Simulation summary

## Bi on W's site in amorphous WN, mean over sites
PBEsol on r2SCAN geometries results
remark: not checked against measurements; a learned potential made the glass; some hops differ from the host atom's; only 2 sites gave a value; sites were chosen for an easy hop of the host's atom
binding energy with an adjacent tungsten vacancy, positive when binding is favorable: 0.92 eV

## amorphous SiO2 with 4.1 OH per nm², reaction O-SiHMe2* + H2O → O-SiMe2(OH)* + H2 (co-reactant's ligand exchange; following O-H* + SiH2Me2 → O-SiHMe2* + H2; the grafted Si is bonded to one O of the surface), 1.45 nm² cell
transition-state theory on HSE06-D3(BJ)//r2SCAN+rVV10 results
remark: r2SCAN+rVV10 missed its lab check on barriers; one patch of a glass that a learned potential made
log10(k/s⁻¹) from the adsorbed state at 300 °C: -0.6
log10(k/s⁻¹) from the adsorbed state at 400 °C: 1.0

## Ca-doped polar orthorhombic ZrO₂ (Pca2₁) with Ca on 3.12% of cation sites and charge-compensating vacancies on 1.56% of O sites, (001) layer biaxially strained by +3%, one Zr₃₁CaO₆₃ quasirandom cell, no configurational averaging
LDA results
remark: not checked against measurements
one third of the trace of the static dielectric tensor at fixed strain: 28.2
clamped out-of-plane dielectric constant of the film (static): 29.2
mean optical dielectric constant: 5.42
static dielectric constant along the long a axis at fixed strain: 23.2
static dielectric constant along b at fixed strain: 32.0
static dielectric constant parallel to the polarization axis c at constant strain: 29.2

## atomic silicon adsorbed on the Si-terminated (10-11) surface of NbSi₂ in the C40 structure, as-cleaved surface cell kept, top atoms shifted to the lowest minimum found
r²SCAN results
remark: this method missed its lab check on pure metals' adatoms; a lower path may exist; this form of the face wouldn't be stable in equilibrium
energy barrier to migration at right angles to [010]: 0.79 eV

## gas-phase reaction IrF4 → IrF3 + F
CCSD(T)//PBE0-D3(BJ) results
remark: not checked against measurements; the program warned about an electronic state
reaction enthalpy ΔrH at T = 298 K: 374.6 kJ mol⁻¹

## Ni₂Al₃ (#164), off-center N_Al, Al 1a site
GGA-PBEsol results
remark: not checked against measurements
defect formation energy relative to the lowest-energy N site at the Ni-rich limit where a native defect becomes spontaneous: 2.73 eV
defect formation energy relative to the lowest-energy N site at the Al-rich limit where a native defect becomes spontaneous: 4.16 eV
formation energy relative to the most stable N site, at the midpoint of the chemical potential range: 3.39 eV

## an O vacancy in amorphous In-Ga-Zn oxide (In:Ga:Zn = 1:4:1), 174-atom sample no. 2
r²SCAN results
remark: a learned potential made the glass; not checked against measurements
Em (long-range, from the deepest site), q = +2: 1.17 eV

## amorphous 5:1:6 indium-gallium-zinc oxide, Zn atom (neighbours O at 1.97, 2.02, 2.02 and 2.05 Å; H at 1.78 Å; nearest metal Zn at 2.76 Å; 1.78 Å from the defect) at interstitial H (charge 0; as H on metal; nearest metals Zn at 1.8 Å, Zn at 1.9 Å, In at 2.1 Å, Zn at 2.1 Å and In at 3.2 Å)
HSE06 on r2SCAN geometries results
remark: a learned potential made the glass; the structure isn't a minimum in HSE06; this form is never the stable one in HSE06
Ns↑ − Ns↓ in the atom's PAW sphere: -0.007 electrons
p-projected spin density integrated over the atomic PAW sphere: -0.002 electrons
l = 2 spin population in the atom's PAW augmentation sphere: 0.048 electrons

## CO2 adsorbed on Al/Sc-terminated Al3Sc(111)
optB88-vdW//rev-vdW-DF2 results
remark: the same calculation in rev-vdW-DF2 missed its lab check
binding energy to the surface (negative if bound): -1.35 eV
E_f [H₂O(g)/CH₄(g)/H₂(g) reference]: 0.53 eV

## In2O3 (Ia-3) with F on 4.17% of the O sites (1.9×10²¹ cm⁻³), periodic array of neutral dopants, at the undoped r2SCAN lattice, no spin-orbit coupling
LAK on r2SCAN geometries results
remark: not checked against measurements
Fermi level relative to the conduction band minimum: 1.647 eV

## a bilayer of GaSe-type In2SSe (Se-In-In-S from the bottom) on InSe with its upper layer shifted 5/6 of the cell's long diagonal from AbbA AccA stacking, sites lettered from the bottom, anions in capitals, strained to a common lattice, AbbA BaaB is at 1/3
r2SCAN+rVV10 results
remark: not checked against measurements
energy relative to AbbA BaaB stacking: 52.70 meV per unit cell
perpendicular distance between facing atomic planes of neighbouring layers: 3.565 Å
electrostatic potential offset between vacuum plateaus (top minus bottom): -174.9 mV

## oxygen-vacancy–fluorine complex near the amorphous SiO₂/amorphous InGaZnO₄ interface (model no. 2), distance from interface 1 into the amorphous InGaZnO₄: 3.2 Å
r²SCAN results
remark: one site in one model; a nearby site is lower; a lower state of another sort isn't counted; a lower structure may be missing; includes a wider rearrangement of the stack; not checked against measurements
energy gain on capture of a free F atom (positive if bound), Fermi level at the a-InGaZnO₄ valence band maximum: 5.40 eV
fluorine binding energy (positive when bound, relative to the free atom) for a midgap Fermi level in amorphous InGaZnO₄: 6.15 eV

## amorphous 4:2:3 indium-gallium-zinc oxide, O atom (neighbours Zn at 2.00 Å (which has 5 O), In at 2.10 Å (5 O), In at 2.23 Å (5 O), In at 2.26 Å (6 O); 2.58 Å from the defect) at an O vacancy holding two H (charge 0; as two H on metals; the missing O was bonded to 3 In; nearest metals In at 2.0 Å, In at 2.2 Å, In at 2.3 Å, Ga at 3.0 Å and Zn at 3.1 Å)
HSE06 ΔSCF on r2SCAN geometries results
remark: not checked against measurements; a learned potential made the glass
O 1s XPS binding energy shift vs. the mean over O atoms in the defect-free film: -0.60 eV

## Ba₃Pb₅ (#63), structure optimized with r2SCAN, axes chosen so that c > a > b
r2SCAN + spin-orbit coupling results
ballistic conductance per unit area across the (111) plane: 0.145 ×10¹⁵ S/m²

## Al(C₂H₅)₃ on the mixed aluminum/iridium-terminated IrAl (110) surface
rev-vdW-DF2 results
remark: this method missed its lab check; a bond is so stretched that an adsorbate may be little more than its pieces; some starts fell apart, so it may be short-lived
binding energy to the surface (negative if bound): -2.06 eV
E_form (ref. Al(s), CH₄(g), H₂(g)): 2.34 eV

## amorphous In-Zn mixed oxide with a molar In-to-Zn ratio of 1:1, In atom (bonded to 5 O; 2.73 Å from the defect) at an O vacancy holding two H (charge +2; as one H on metal and a hydroxyl; the missing O was bonded to 3 In and 1 Zn; nearest metals Zn at 1.9 Å, In at 2.2 Å, In at 2.2 Å, In at 2.7 Å and Zn at 3.3 Å)
r²SCAN results
remark: such values missed their lab check, which had only other elements; a learned potential made the glass; the structure isn't a minimum in HSE06
indium-115 quadrupolar coupling C_Q: -260 MHz
asymmetry parameter of the nuclear quadrupole interaction: 0.48

## amorphous InGaZnO4 (cooled at 3 K/ps), O atom (of a hydroxyl; neighbours Ga at 1.93 Å (which has 4 O), In at 2.25 Å (5 O), Zn at 2.27 Å (4 O); H at 1.018 Å; 1.02 Å from the defect) at interstitial H (charge -1; as a hydroxyl; nearest metals Zn at 2.4 Å, Ga at 2.5 Å, In at 2.6 Å, In at 2.7 Å and Zn at 3.0 Å)
HSE06 on r2SCAN geometries results
remark: such values missed their lab check; a learned potential made the glass; it may ionize in a larger cell; metals trap two of the electrons, and in HSE06 such forms are almost never as stable as charge +1; includes a lasting rearrangement of the glass
NQCC C_Q for ¹⁷O: -4.39 MHz
asymmetry parameter of the nuclear quadrupole interaction: 0.45

## Ge₄Se₃S (#2), F_Se, ordered compound, not a random alloy, Wyckoff site 2i, 3 × Ge at d_avg = 2.57 Å
HSE06 results
remark: this method missed its lab check
trap level Et − Ev (+1/-1): 0.95 eV
trap depth Ec − Et (+1/-1): 0.53 eV

## Si₃H₈(a) → SiH₃SiH₂SiH₂(a) + H(a) on Si-terminated t-MoSi₂(112) predosed to a coverage of 12.1 O atoms/nm², lateral cell area: 1.24 nm²
rev-vdW-DF2 results
remark: this method missed its lab check on clean surfaces' barriers; the layer has a lower arrangement that the search missed; the surface itself rearranges; may include a further rebuilding of the surface; the saddle is mainly another motion than the bond's breaking; it binds differently on the clean surface
difference in gas-referenced transition-state energy between the covered and clean surfaces (covered − clean): 0.23 eV

## the reaction CHF3* → CF3* + H* on Rh(111)
r2SCAN+rVV10//rev-vdW-DF2 results
remark: the same calculation in rev-vdW-DF2 missed its lab check; the slab's lower magnetic state isn't used
activation energy from the adsorbed reactant: 0.83 eV
ETS relative to the gas-phase reactant: 0.55 eV

## neutral Ca atom interacting with a neutral Sr atom in vacuum, lowest state found, E(AB) − E(A) − E(B)
scalar-relativistic CCSD(T) results
remark: not checked against measurements
V(r = 0.4 Å): 2642.2 eV
V(r = 0.45 Å): 1870.3 eV
V(r = 0.5 Å): 1367.2 eV
V(r = 0.6 Å): 797.7 eV
V(r = 0.7 Å): 503.0 eV
V(r = 0.8 Å): 327.0 eV

## atomic nitrogen (one atom) on free-standing pristine ML 1H-MoS₂, where the atom lands
r2SCAN+rVV10 results
perpendicular distance to the sheet mid-plane: 3.06 Å
Bader effective charge of N: -0.95 e
magnetic moment in the PAW sphere of N: 0.51 μB
smallest separation between the guest nitrogen and any sulfur atom of the host sheet: 1.52 Å
maximum displacement d_max of any atom in the sheet: 0.05 Å
net spin magnetic moment μs: 1 Bohr magnetons

## CH3NH adsorbed on Hf/N-terminated HfN(100)
rev-vdW-DF2 results
remark: the program warned about an electronic state
minimum adsorbate–surface N–Hf distance: 2.37 Å
r_max(C–H), adsorbate-internal bonds: 1.11 Å
C-N bond length of the adsorbed species: 1.47 Å
N-H bond length of the adsorbed species: 1.03 Å

## gaseous bis(acetylacetonato)nickel (Ni(acac)2), Ni atom (bonded to 4 O), free molecule
PBEsol ΔSCF on r2SCAN+rVV10 geometries results
remark: its lab check passed, but lacked some of these elements; its calibration, in a metal, may not carry over; functionals disagree widely; less sure for a transition metal in a compound
vacuum-referenced Ni 2p3/2 core-level binding energy calibrated against one experimental peak: 859.42 eV

## gas-phase reaction InCl3(NHMe2) → InCl3 + HNMe2
ωB97M-V//PBE0-D3(BJ) results
remark: this method missed its lab check
bond dissociation enthalpy at 298 K: 145.6 kJ mol⁻¹
reaction Gibbs free energy at 298 K and 1 bar: 98 kJ mol⁻¹
reaction Gibbs free energy at 500 K and 1 bar: 64 kJ mol⁻¹
reaction Gibbs free energy at 700 K and 1 bar: 30 kJ mol⁻¹

## electron-attachment-induced fragmentation of vapor-phase VOBr₃ into VBr₃⁻ and neutral O
ωB97M-V//ωB97X-D3(BJ) results
remark: not checked against measurements; unsure, as CCSD(T) disagrees
thermochemical threshold Eth(0 K): 1.75 eV

## aqueous cleavage of the Si-O bond of Si(CH2NH2)(OH)2-OSiH3 (a cluster model of a low-k film or a silane's monolayer) by acid hydrolysis with H3O⁺, 1 M etchant, 3 more waters treated explicitly, associative channel
r2SCAN-D4/SMD//B3LYP-D4 results
remark: this method missed its lab check
Gibbs energy of activation at 25 °C taken as the largest increase from the reactants or any preceding minimum: 63.9 kJ mol⁻¹
log10 of the reaction rate per bond in 1/s from the Eyring equation at 25 °C with 1 M etchant: 1.6

## Be-doped polar orthorhombic ZrO₂ (Pca2₁) with Be on 3.12% of cation sites and charge-compensating vacancies on 1.56% of O sites, (001) layer biaxially strained by +2%, one Zr₃₁BeO₆₃ quasirandom cell, no configurational averaging
GGA-PBEsol results
remark: not checked against measurements
one third of the trace of the static dielectric tensor at fixed strain: 29.8
clamped out-of-plane dielectric constant of the film (static): 32.1
mean optical dielectric constant: 5.40
static dielectric constant along the long a axis at fixed strain: 24.0
static dielectric constant along b at fixed strain: 33.3
static dielectric constant parallel to the polarization axis c at constant strain: 32.1

## bare tetragonal W2N(001), of the β-Mo2N type, reaction SiMe3(NMe2) → SiMe3* + NMe2* (SiMe3(NMe2) = (dimethylamino)trimethylsilane), supercell area 1.46 nm², p_gas = 10 Pa
transition-state theory on optB88-vdW//r2SCAN+rVV10 results
remark: r2SCAN+rVV10 missed its lab check on sticking probabilities; a lower path may exist; a structure isn't fully relaxed; its electronic state is in doubt; the product can fall back, so it assumes a further step that takes 1 s; the slab has a lower form; with estimated vibrations
log10 of the net rate per site in s⁻¹ at 150 °C, for this reaction in the absence of competing ones: -1.4
log10 of the net rate per site in s⁻¹ at 250 °C, for this reaction in the absence of competing ones: -3.3
log10 of the net rate per site in s⁻¹ at 350 °C, for this reaction in the absence of competing ones: -5.5
log10 of the net rate per site in s⁻¹ at 450 °C, for this reaction in the absence of competing ones: -7.1

## Pt₅TlP (#123), r2SCAN-relaxed structure
LAK + Boltzmann transport with a constant mean free path results
remark: the same calculation in r2SCAN missed its lab check; a component's sign depends on the scattering that is assumed
weak-field ordinary Hall coefficient at 295 K with the magnetic field along the a axis: -1.31 ×10⁻¹⁰ m³/C
ordinary weak-field Hall coefficient at 295 K with the field along the c axis (negative for electron-like carriers): 19.4 ×10⁻¹⁰ m³/C
ordinary Hall effect (OHE) coefficient averaged over orientations at 295 K (weak field, negative for electrons): 5.59 ×10⁻¹⁰ m³/C

## YAl₃N₄ (#8), O_N, ordered alloy, lattice site 2a, coordination shell Al ×2, Y ×2 at avg. 1.99 Å
DD-RSH-CAM results
remark: a lower state may be missing; a further charge may be stable; this method missed its lab check
highest stable charge state: 1 e
lowest stable net charge: -1 e

## amorphous 1:1:4 indium-gallium-zinc oxide, O atom (bonded to 1 Ga and 3 Zn; 3.04 Å from the defect) at an O vacancy (charge 0; the missing O was bonded to 1 Ga and 3 Zn; nearest metals Zn at 1.5 Å, Ga at 1.6 Å, Zn at 2.2 Å, Zn at 2.6 Å and Zn at 2.8 Å)
LAK on r2SCAN geometries results
remark: such values missed their lab check; a learned potential made the glass; includes a lasting rearrangement of the glass
NQCC C_Q for ¹⁷O: -2.40 MHz